First-principles data

MgRh₄Al₃ [P4/mmm, #123], neutral helium interstitial, 32-atom cell; r²SCAN; maximum host-atom displacement: 0.373 Å
PtSTe [C2/m, #12], neutral oxygen interstitial, 36-atom cell; r2SCAN+D3(BJ); maximum host-atom displacement: 0.279 Å